a-SiO2 (4.1 OH/nm²), etch step (*O)Si(OH)3 + H2O(g) → *OH + Si(OH)4(g) (H2O breaking the last Si-O back bond; once the site has reacted with 2 H2O), initial coordination shell of the reacting Si: 4 O at 1.62, 1.63, 1.63 and 1.63 Å, scissile bond 1.63 Å, supercell area 1.45 nm²; HSE06-D3(BJ)//r2SCAN+rVV10 (remark: one patch of a glass that a learned potential made; one site of one small amorphous model; the surface is metastable, as it has a lower form); lowest unoccupied level of the slab (after the step, with any gaseous product gone, relative to vacuum): -1.57 eV